DFT results

compound, system, functional, remark, result
O vacancy filled by one H in amorphous SnO2, "mean over sites, Fermi level at the conduction band minimum, against ½O2 and ½H2", HISS, "a learned potential made the glass; not checked against measurements; some of its traps are shallow in r2SCAN, and may ionise in a larger cell; at some sites another trap is over 1 eV lower", formation energy at charge -1 4.30 eV
"Si(100)-(2×1), with one H on each dimer atom", "reaction Si-H* + AlMeCl2 → Si-AlCl2* + CH4 (ligand exchange on a hydrogen-ended surface), 1.18 nm² cell", r²SCAN+rVV10, -, saddle-point distance R(H···C) of the bond formed in the reaction 1.55 Å; saddle-point distance R(Al···Si) of the bond formed in the reaction 2.59 Å; TS bond length of the scissile Si-H bond 1.90 Å; TS bond length of the scissile Al-C bond 2.07 Å; transition-state ν_imag (lower bound) 1201 1/cm